DFT results

We ran r2SCAN molecular dynamics on the recoil ejection of SiCl from the surface of Si(100)-2×1 passivated with one OH/H pair per dimer, OH aligned along one side of the row, after OH-to-Cl exchange at 3.4 nm⁻² (kick along the outward normal to the group SiCl as a whole, which has 3 Si-Si bonds to the surface and whose Si lies 1.95 Å below the highest atom, 1.18 nm² cell at 0 K, one trajectory after a recoil of 10.19 eV) and found that its out-of-plane translational kinetic energy of the SiCl group at time 9.44 fs is 9.20 eV, its out-of-plane translational kinetic energy of the SiCl group at time 19.54 fs is 7.02 eV, its out-of-plane translational kinetic energy of the SiCl group at time 32.53 fs is 4.48 eV, its out-of-plane translational kinetic energy of the SiCl group at time 47.57 fs is 3.07 eV, its out-of-plane translational kinetic energy of the SiCl group at time 65.17 fs is 2.24 eV and its out-of-plane translational kinetic energy of the SiCl group at time 84.97 fs is 1.54 eV.